Computed values

M06-SX gives Sn2Pt5 (P4/mmm) a calculated band gap of 0.00 eV.
BEEF-vdW gives PbGe5Si2 (Pmm2) a calculated band gap of 0.00 eV.
HSE gives Cr3Si-type SnMo3 (+1.6% biaxial strain parallel to (110), zero out-of-plane strain) a calculated band gap of 0.00 eV.
v2-sregTM predicts that ordered InAs0.8Sb0.2 (Imm2) has a calculated band gap of 0.00 eV.
AM05 predicts that In6PAs5 (C222) has a calculated band gap of 0.00 eV.
r²SCAN+rVV10 gives Cr2YSiP (I4mm) (remark: not the ground state) a calculated band gap of 0.00 eV.
Experiment gives unstrained HgTe (F-43m) a band gap of 0.0 eV (300 K). GGA-PBEsol gives coloradoite (mercury telluride) (-2.4% (001) biaxial strain) a calculated band gap of 0.00 eV.
Measurements on unstrained AlNb2C (MAX phase, P63/mmc) find a band gap of 0 eV (a metal, no gap). GGA-PBEsol gives AlNb2C (R-3m) (-1.5% (0001) biaxial strain) a calculated band gap of 0.00 eV.